DFT results

Task: estimate the r2SCAN result for the (0001) surface of TlTiS2 (P63/mmc).
Answer: surface energy σ 0.24 J/m^2

Task: estimate the r2SCAN result for GaMo2Nb (Fm-3m).
Answer: K_0 209 GPa

Task: estimate the PBEsol result for Zr2Hf3C2 (P3m1).
Answer: shear modulus G 72 GPa and modulus of elasticity 183 GPa

Task: estimate the r2SCAN result for beta-zirconium monosilicide.
Answer: crystal density 5.62 g/cm³, signed distance to the hull of all other phases (positive above) -103 meV atom⁻¹, cohesive energy 6.16 eV atom⁻¹ and D(E_F) 0.24 per eV per atom
Experiment gives ZrSi (B27 orthorhombic, Pnma) a density of 5.56 g/cm³.

Task: estimate the Boltzmann equation in PET-OMat, on a structure that the potential relaxed and DFT didn't result for WTaMg2LaCaBa2N8 (P2_1) (temperature: 300).
Answer: orientationally averaged κ_ph at T = 300 K from the BTE with MLIP force constants 2.33 W/(m·K), lattice thermal conductivity along the most conductive direction at 300 K from the Boltzmann transport equation with a machine-learned potential 2.94 W/(m·K), MLIP-BTE phonon thermal conductivity at 300 K, minimised over all directions 1.63 W/(m·K), κ_L,max/κ_L,min at 300 K (MLIP, BTE) 1.81, average isotopically pure lattice thermal conductivity at 300 K (BTE, machine-learning potential) 2.34 W/(m·K) and average phonon linewidth as a percentage of frequency at 300 K from a BTE calculation with a machine learning potential (MLP) 2.82 %

Q: What does r2SCAN give for Ni2ZnO3 (P-3m1)?
A: The V/N is 9.3 Å3/atom.

Task: estimate the GW (G₀W₀@r²SCAN) result for Sn6ZnMg5Sb12 (I-4) (start: r²SCAN).
Answer: calculated bandgap 0.90 eV

Q: What does PBEsol give for Hf2TiPt2AuZn3 (Cmcm)?
A: The E_f is -0.65 eV atom⁻¹.

Task: estimate the r2SCAN result for the (11-20) face of AgLaCaSeS2 (R3m).
Answer: surface energy σ 0.66 J/m^2

Task: estimate the r²SCAN+rVV10 result for Hf4LiTe8 (C2/m).
Answer: minimum plasma energy over polarizations 0.97 eV, ratio of the second-largest to the largest principal plasma energy 1, solar absorptance α_s (flat surface) 62 %, luminous transmittance in daylight (200 nm film) 0.00 %, plasmonic quality factor −ε_1/ε_2 at 555 nm 0.00 and reflectance at 555 nm 40 %

Q: What does r2SCAN give for Ga6Zn8Cu3Y2 (R-3m)?
A: The ρ(300 K) is 18.4 μΩ·cm.

Task: estimate the r2SCAN result for monoclinic sodium azide.
Answer: E_f -0.13 eV atom⁻¹
Measurements on NaN3 (R-3m) find a formation enthalpy of 5.19 kcal/mol (298 K).

Task: estimate the HSEsol result for CaLiBr3Cl2 (Pnma).
Answer: high-frequency relative permittivity 4.06, frequency of the softest optical mode at the Brillouin-zone center 26 cm⁻¹ and highest Γ-point phonon frequency including LO–TO splitting 402 cm⁻¹

Q: What does the Boltzmann equation for a metal (on r²SCAN's electron-phonon coupling, with PBEsol's spin-orbit correction) give for TaMo2 (Cmcm)?
A: The electronic mean free path ℓ at T = 300 K from r²SCAN, with any spin–orbit coupling correction included is 21.2 nm, the resistivity due to electron-phonon scattering at 300 K is 4.78 μΩ·cm, the electrical resistivity of a square nanowire 8 nm wide at 300 K (r2SCAN, with any SOC correction) is 13.4 μΩ·cm, the τ_Drude (300 K, r2SCAN, SOC-corrected where applicable) is 23.6 fs, the maximum-to-minimum directional resistivity ratio from r2SCAN with any spin-orbit coupling correction is 1.66 and the phonon-limited resistivity at 300 K along the most conductive direction (r2SCAN, with any spin-orbit correction) is 4.02 μΩ·cm.

Task: estimate the r2SCAN result for wurtzite carborundum (temperature: 300).
Answer: lattice thermal conductivity along the most conductive direction at 300 K (BTE, r2SCAN) 501.51 W/(m·K), isotope-pure κ_ph at T = 300 K, averaged over directions (BTE, r2SCAN) 537.71 W/(m·K), r2SCAN BTE 4ph share of heat-carrying phonon scattering at T = 300 K 1.2 %, phonon mean free path at 50% cumulative lattice thermal conductivity at 300 K (BTE, r2SCAN) 948.5 nm, lattice contribution to the thermal conductivity along a at 300 K (Boltzmann transport, r2SCAN functional) 501.51 W/(m·K) and lattice thermal conductivity along the b axis at 300 K (BTE, r2SCAN) 501.51 W/(m·K)
In experiments on SiC (6H, P63mc), the thermal conductivity is 4.9 W/(cm K) (in the basal plane, 298 K).

Q: What does r2SCAN give for Sn5CuCo4Nb3Zr2 (I-4m2)?
A: The net magnetization is 0.00 μB per atom.

Q: What does r²SCAN+rVV10 give for Mg3Si2Te6 (R-3)?
A: The net magnetization is 0.00 μB per atom.

Q: What does r²SCAN+rVV10 give for SnIrTa (F-43m)?
A: The shear modulus G is 85 GPa and the modulus of elasticity is 224 GPa.

Q: What does r²SCAN+D4 give for Nb2S3I4 (C2)?
A: The crystal density is 3.90 g/cm³ and the signed distance to the hull of all other phases (positive above) is 156 meV atom⁻¹.

Task: estimate the r²SCAN+rVV10 result for the (101) face of (SF3)(BF4) (trifluorosulfonium tetrafluoroborate) (Pnma).
Answer: surface energy σ 0.13 J/m^2

Task: estimate the r²SCAN+U result for Ta2TiO7 (C2/m).
Answer: shear modulus G 74 GPa and modulus of elasticity 196 GPa

Task: estimate the HSE06 result for CrH3 (chromium(III) hydride) (R-3c) (wavelength: 193).
Answer: n(193 nm, HSE06) 1.99 and HSE06 birefringence at 193 nm 0.110

Q: What does r2SCAN give for Hf3Sr2O8 (C2/m)?
A: The E_f is -3.62 eV atom⁻¹.

Task: estimate the r²SCAN+rVV10 result for ordered InAs0.5P0.5 (P-4m2).
Answer: crystal density 5.20 g/cm³, signed distance to the hull of all other phases (positive above) 5 meV atom⁻¹ and cohesive energy 3.33 eV atom⁻¹

Q: What does r²SCAN+rVV10 give for ErCl3 (erbium trichloride) (Fddd)?
A: The K_0 is 13 GPa.

Task: estimate the r2SCAN result for Aurivillius-phase W2Bi2O9 (Pbcn).
Answer: K_0 68 GPa

Task: estimate the r2SCAN result for CuAgB2Se4 (I-4).
Answer: crystal density 5.85 g/cm³, signed distance to the hull of all other phases (positive above) 76 meV atom⁻¹ and cohesive energy 3.79 eV atom⁻¹

Task: estimate the r2SCAN result for N4H16NbW4O15 (P-4).
Answer: width of the transparency window above the lowest plasmon 1.45 eV, spectral width of the hyperbolic region 0.00 eV, chroma C* 54, L* colour parameter 28, a* 53 and colour coordinate b* -10

Q: What does PBEsol give for the (10-2) face of Ag9Ba (C2/m) (remark: perhaps lowered by a distortion)?
A: The surface energy σ is 0.78 J/m^2.

Task: estimate the r2SCAN result for Hg2BaAs2 (Pnma).
Answer: net magnetization 0.00 μB per atom

Task: estimate the HSE06, intrinsic part, bands filled at 300 K result for Bi6PtTe2 (P-3m1).
Answer: spin Hall conductivity (HSE06) 669 ħ/e S/cm and SHC for spin along the spin-current direction (HSE06) 176 ħ/e S/cm

Q: What does r²SCAN+rVV10 give for TlAg5Se (P4/nmm)?
A: The net magnetization is 0.00 μB per atom.